tetragonal Fe2GeNa2O6 [P43, #78] / r2SCAN+U / film strain on (0001) sapphire for the best lattice match with symmetry preserved: 0.30 % / minimal coincident interface area (MCIA) with sapphire(0001) within 2% strain: 30 Å² / lattice mismatch strain with Si(001) for the best simple match that retains symmetry: 0.3 % / lattice-mismatch strain for the best simple fit to an α-Al2O3(0001) substrate: 0.30 %
tetragonal BiFeO3 / r2SCAN+U / film strain on (0001) sapphire for the best lattice match with symmetry preserved: 3.5 % / minimal coincident interface area (MCIA) with sapphire(0001) within 2% strain: 133 Å² / lattice mismatch strain with Si(001) for the best simple match that retains symmetry: 3.5 % / lattice-mismatch strain for the best simple fit to an α-Al2O3(0001) substrate: 3.5 %